Simulation summary

According to HSE06+BSE, tetragonal HfZrGe<sub>2</sub>O<sub>8</sub> in I-4m2 (+1.5% biaxial strain in the (100) plane) has a refractive index at 589 nm with excitons of 2.091.
At the HSE06+BSE level, orthorhombic Hf<sub>2</sub>PbGeO<sub>8</sub> in Cmm2 (on the lattice of Hf2SnGeO8) shows a refractive index at 589 nm with excitons of 2.191.
At the HSE06+BSE level, rhombohedral MgGa<sub>2</sub>HfO<sub>6</sub> in R3 shows a refractive index at 589 nm with excitons of 2.097.
According to HSE06+BSE, tetragonal ZnAl<sub>2</sub>SiN<sub>4</sub> in I-42m (on the lattice of ZnAl2GeN4) has a refractive index at 589 nm with excitons of 2.324.
At the HSE06+BSE level, orthorhombic ordered Al<sub>0.4</sub>Ga<sub>0.6</sub>N in Imm2 shows a refractive index at 589 nm with excitons of 2.346.
According to HSE06+BSE, trigonal ScGa<sub>2</sub>AlN<sub>4</sub> in P3m1 has a refractive index at 589 nm with excitons of 2.456.
According to G0W0+BSE, ScInAlN3 in P3m1 (+2% biaxial strain in the (0001) plane, other dimensions held) has a refractive index at 589 nm with excitons of 2.909.
At the HSE06+BSE level, rhombohedral NaCaTeI in R3m shows a refractive index at 589 nm with excitons of 2.443.
According to HSE06+BSE, zinc-blende BeSe in F-43m has a refractive index at 589 nm with excitons of 2.685.
At the HSE06+BSE level, trigonal SrCa<sub>2</sub>Se<sub>3</sub> in P-3m1 shows a refractive index at 589 nm with excitons of 2.533.
At the G0W0+BSE level, trigonal Sr<sub>2</sub>CaO<sub>3</sub> in P-3m1 (-1% biaxial strain in the (0001) plane) shows a refractive index at 589 nm with excitons of 1.960.
At the HSE06+BSE level, trigonal NaLiZnS<sub>2</sub> in P3m1 shows a refractive index at 589 nm with excitons of 2.390.
At the HSE06+BSE level, K2NiF4-type Ba<sub>2</sub>ZrO<sub>4</sub> (at 9 GPa) shows a refractive index at 589 nm with excitons of 2.178.
At the HSE06+BSE level, tetragonal AgAlSiSe<sub>4</sub> in I-4 shows a refractive index at 589 nm with excitons of 2.836.
According to HSE06+BSE, monoclinic Sr<sub>2</sub>SiF<sub>8</sub> in C2/m has a refractive index at 589 nm with excitons of 1.503.
According to G0W0+BSE, 3C-aluminum nitride (+1% biaxial strain in the (001) plane) has a refractive index at 589 nm with excitons of 2.269. In experiments on unstrained AlN (phase not stated), the refractive index is 2.2 (single crystal, approximate, nearly constant over 400-600 nm).